Calculated properties

Within r2SCAN+rVV10, MgZrSnO<sub>4</sub> (Pc, #7) is found to have a heat of formation of -2.81 eV per atom.